Simulation summary

## orthorhombic Sr2RhPdGa4 (1 0 0) surface in Amm2, terminated by a half layer of Ga over Ga and SrRh and, on the other side, terminated by a half layer of Ga over SrPd
DFT (r2SCAN) results
surface energy γ̄ (mean of top and bottom surfaces): 0.99 J/m^2
half the trace of the mean surface stress tensor (tensile positive): 0.0 N/m

## monoclinic hafnia in P2<sub>1</sub>/c, nearest-neighbor Sn<sub>Hf</sub>–v<sub>O</sub> pair
hybrid DFT (HSE06) results
remark: shallow levels aren't counted
highest stable charge state q<sub>max</sub>: 2 e
lowest stable charge state: -2 e

## wurtzite GaN in P63mc, Cd on Ga's site next to F on N's site
hybrid DFT (HSE06) results
(+1/-1) thermodynamic transition level above the valence band edge: 3.08 eV
(+1/-1) thermodynamic transition level below the conduction band edge: 0.12 eV

## Sn2WO5 in P21/c
r2SCAN+rVV10 results
shortest W–O distance: 1.73 Å
shortest Sn–O distance: 2.12 Å

## Li2GeF6 in P42/mnm, As on Ge's site
r2SCAN with HSE06 band edges results
remark: further charges may be stable
(+1/-1) thermodynamic transition level above the valence band edge: 5.33 eV
(+1/-1) thermodynamic transition level below the conduction band edge: 3.48 eV

## double perovskite O<sub>6</sub>SbSmSr<sub>2</sub>, Pm<sub>Sm</sub> center, growth conditions giving the lowest defect formation energy
r2SCAN with HSE06 band edges results
remark: further charges may be stable
formation energy with the Fermi level at midgap: -0.10 eV

## AgTe2Se in I4mm, (110) surface, ending in AgTe2Se over AgTe2Se
r2SCAN+rVV10 results
workfunction: 4.98 eV

## C<sub>18</sub>H<sub>6</sub>F<sub>6</sub>N<sub>2</sub>O<sub>4</sub> in P2<sub>1</sub>/c, v<sub>F</sub> center, site multiplicity 4, Wyckoff letter e, coordinates 0.33 0.02 0.72
r2SCAN+rVV10 with HSE06 band edges results
remark: further charges may be stable
N<sub>unpaired</sub> (q = 0): 1